Computed values

formula, space group, system, theory, result, observed
AuBiTe2, P3m1, -, DFT-PBEsol, mass per unit volume 7.744 g/cc; average nearest-neighbor distance ⟨dNN⟩ 2.801 Å; a-axis length 4.580 Å; unit-cell parameter c 7.803 Å; average Te-site bond length (first coordination sphere) 2.865 Å, -
Nb5C2N3, C2/m, -, DFT-r2SCAN, mass per unit volume 8.031 g/cc; average nearest-neighbor distance ⟨dNN⟩ 2.187 Å; a-axis length 9.937 Å; unit-cell edge length b 4.419 Å; unit-cell parameter c 7.045 Å; β angle of the conventional unit cell 134.8 deg, -
L10 AuCu, P4/mmm, +2% biaxial strain in the (001) plane, DFT-PBE, mass per unit volume 14.32 g/cc; average nearest-neighbor distance ⟨dNN⟩ 2.712 Å; shortest Cu nearest-neighbour distance 2.712 Å, "unstrained AuCu (tetra-auricupride, P4/mmm): density 15.03 g/cm³"
SbVAs2F2, P-6m2, -, PBE+D3(BJ), mass per unit volume 6.015 g/cc; average nearest-neighbor distance ⟨dNN⟩ 2.512 Å; a-axis length 2.999 Å; unit-cell parameter c 12.78 Å; average nearest-neighbor distance at the 12-coordinate V site 2.800 Å, -
In6AsSb5, Cm, -, DFT-PBEsol, mass per unit volume 5.668 g/cc; average nearest-neighbor distance ⟨dNN⟩ 2.760 Å; a-axis length 15.12 Å; unit-cell edge length b 4.562 Å; unit-cell parameter c 12.89 Å; β angle of the conventional unit cell 115.2 deg, -
HfSi5N8, Pm, -, DFT-PBE, mass per unit volume 4.397 g/cc; average nearest-neighbor distance ⟨dNN⟩ 1.760 Å; a-axis length 7.825 Å; unit-cell edge length b 3.004 Å; unit-cell parameter c 7.864 Å; β angle of the conventional unit cell 118.3 deg, -
Ta2S5, I4/mmm, -, DFT-PBE, mass per unit volume 3.595 g/cc; average nearest-neighbor distance ⟨dNN⟩ 2.334 Å; a-axis length 6.507 Å; unit-cell parameter c 11.39 Å; average nearest-neighbor distance at the 5-coordinate Ta site 2.352 Å, -
FeCoNi2, Pmm2, -, DFT-PBEsol, mass per unit volume 9.037 g/cc; average nearest-neighbor distance ⟨dNN⟩ 2.456 Å; a-axis length 3.483 Å; unit-cell edge length b 3.511 Å; unit-cell parameter c 10.47 Å; average nearest-neighbor distance at the 12-coordinate Co site 2.470 Å, -
SnWS5, I4mm, -, DFT-PBEsol, mass per unit volume 3.710 g/cc; average nearest-neighbor distance ⟨dNN⟩ 2.314 Å; a-axis length 5.917 Å; unit-cell parameter c 11.83 Å; average nearest-neighbor distance at the 2-coordinate S site 2.569 Å, -
RbScSiO4, P63, -, DFT-PBE, mass per unit volume 2.909 g/cc; average nearest-neighbor distance ⟨dNN⟩ 1.895 Å; a-axis length 5.578 Å; unit-cell parameter c 9.428 Å; average nearest-neighbor distance at the 4-coordinate Sc site 1.975 Å, -
TiTa2CN2, P-3m1, -, DFT-PBEsol, mass per unit volume 12.08 g/cc; average nearest-neighbor distance ⟨dNN⟩ 2.160 Å; a-axis length 3.080 Å; unit-cell parameter c 7.524 Å; average nearest-neighbor distance at the 6-coordinate Ta site 2.195 Å, -
PdPt2Si3, P4mm, -, DFT (LDA), mass per unit volume 11.42 g/cc; average nearest-neighbor distance ⟨dNN⟩ 2.425 Å; a-axis length 3.383 Å; unit-cell parameter c 14.77 Å; average nearest-neighbor distance at the 10-coordinate Pt site 2.675 Å, -
Pr2NiO4, I4/mmm, -, DFT-PBEsol, mass per unit volume 7.703 g/cc; average nearest-neighbor distance ⟨dNN⟩ 2.134 Å; a-axis length 3.846 Å; unit-cell parameter c 11.79 Å; average nearest-neighbor distance at the 4-coordinate Ni site 1.923 Å, -
Ir3RhAl4, Im-3m, -, DFT-PBE, mass per unit volume 11.96 g/cc; average nearest-neighbor distance ⟨dNN⟩ 2.609 Å; a-axis length 6.025 Å; average nearest-neighbor distance at the 8-coordinate Ir site 2.609 Å, -
Sr2ZrHfO6, I4/m, -, DFT-PBEsol, mass per unit volume 6.603 g/cc; average nearest-neighbor distance ⟨dNN⟩ 2.176 Å; a-axis length 5.726 Å; unit-cell parameter c 8.298 Å; average nearest-neighbor distance at the 6-coordinate Hf site 2.072 Å, -
Mg3HgTe4, R3m, -, DFT-PBE, mass per unit volume 4.642 g/cc; average nearest-neighbor distance ⟨dNN⟩ 2.827 Å; a-axis length 4.637 Å; unit-cell parameter c 45.18 Å; average nearest-neighbor distance at the 4-coordinate Mg site 2.824 Å, -
PbCaZrSnO6, F-43m, -, DFT-PBEsol, mass per unit volume 6.746 g/cc; average nearest-neighbor distance ⟨dNN⟩ 2.205 Å; a-axis length 8.167 Å, -
MnCo, P-6m2, -, DFT-PBEsol, mass per unit volume 9.448 g/cc; average nearest-neighbor distance ⟨dNN⟩ 2.403 Å; a-axis length 2.435 Å; unit-cell parameter c 3.897 Å; average nearest-neighbor distance at the 12-coordinate Mn site 2.419 Å, -
SnPbO3, Amm2, -, DFT (LDA), mass per unit volume 9.233 g/cc; average nearest-neighbor distance ⟨dNN⟩ 2.088 Å; a-axis length 4.043 Å; unit-cell edge length b 5.745 Å; unit-cell parameter c 5.790 Å; average Pb-site bond length (first coordination sphere) 2.383 Å, SnPbO3 (phase not stated): density 8.1 g/cm³
GeNb3C3Sn, P3m1, -, rVV10, mass per unit volume 5.917 g/cc; average nearest-neighbor distance ⟨dNN⟩ 2.203 Å; a-axis length 3.389 Å; unit-cell parameter c 14.28 Å; average Nb-site bond length (first coordination sphere) 2.090 Å, -
In4SbP3, P-43m, +1.5% biaxial strain in the (001) plane, DFT-r2SCAN, mass per unit volume 4.942 g/cc; average nearest-neighbor distance ⟨dNN⟩ 2.621 Å; shortest In nearest-neighbour distance 2.599 Å; maximum first-shell In–neighbour separation r_max 2.763 Å; (001) out-of-plane strain -1.613 %, -
Hg2Cd2SeTe3, Pmmm, -, DFT-r2SCAN, mass per unit volume 8.354 g/cc; average nearest-neighbor distance ⟨dNN⟩ 2.962 Å; a-axis length 4.243 Å; unit-cell edge length b 5.977 Å; unit-cell parameter c 8.527 Å; average nearest-neighbor distance at the 6-coordinate Hg site 3.002 Å, -
La2ZnSnO6, P4/mmm, -, DFT-PBEsol, mass per unit volume 7.207 g/cc; average nearest-neighbor distance ⟨dNN⟩ 2.128 Å; a-axis length 3.981 Å; unit-cell parameter c 8.111 Å; average nearest-neighbor distance at the 6-coordinate Sn site 1.998 Å, -
Mn2GaAlPb2, P4mm, -, DFT-r2SCAN, mass per unit volume 8.338 g/cc; average nearest-neighbor distance ⟨dNN⟩ 2.740 Å; a-axis length 4.378 Å; unit-cell parameter c 6.451 Å; average nearest-neighbor distance at the 9-coordinate Pb site 3.042 Å, -
Pb2PH, P3m1, -, DFT-PBEsol, mass per unit volume 8.179 g/cc; average nearest-neighbor distance ⟨dNN⟩ 2.534 Å; a-axis length 3.932 Å; unit-cell parameter c 6.767 Å; average Pb-site bond length (first coordination sphere) 2.637 Å, -
W2Nb2SSe7, P3m1, -, r²SCAN+D3(BJ), mass per unit volume 7.537 g/cc; average nearest-neighbor distance ⟨dNN⟩ 2.542 Å; a-axis length 3.357 Å; unit-cell parameter c 25.70 Å; average nearest-neighbor distance at the 6-coordinate Nb site 2.575 Å, -
Ta3Nb4N7, I4mm, -, DFT-PBE, mass per unit volume 11.10 g/cc; average nearest-neighbor distance ⟨dNN⟩ 2.190 Å; a-axis length 3.109 Å; unit-cell parameter c 31.34 Å, -
Zr3GeO8, Pmm2, -, DFT-PBEsol, mass per unit volume 5.989 g/cc; average nearest-neighbor distance ⟨dNN⟩ 1.958 Å; a-axis length 3.521 Å; unit-cell edge length b 7.058 Å; unit-cell parameter c 5.292 Å; average nearest-neighbor distance at the 4-coordinate Ge site 1.892 Å, -
TaN, P63/mmc, -, DFT-PBEsol, mass per unit volume 15.24 g/cc; average nearest-neighbor distance ⟨dNN⟩ 2.208 Å; a-axis length 2.907 Å; unit-cell parameter c 11.61 Å; average nearest-neighbor distance at the 6-coordinate Ta site 2.219 Å, TaN (phase not stated): density 13.7 g/cm³
Li6PbO5, I4mm, -, DFT-PBE, mass per unit volume 4.427 g/cc; average nearest-neighbor distance ⟨dNN⟩ 1.972 Å; a-axis length 7.030 Å; unit-cell parameter c 4.992 Å; average Li-site bond length (first coordination sphere) 2.131 Å, -
Sr2HfSnO6, P4/m, -, DFT-PBEsol, mass per unit volume 7.030 g/cc; average nearest-neighbor distance ⟨dNN⟩ 2.167 Å; a-axis length 5.695 Å; unit-cell parameter c 4.140 Å; average nearest-neighbor distance at the 8-coordinate Sr site 2.732 Å, -
Hg2SSe, R3m, -, DFT-PBEsol, mass per unit volume 7.807 g/cc; a-axis length 4.252 Å; average nearest-neighbor distance at the 4-coordinate Hg site 2.607 Å, -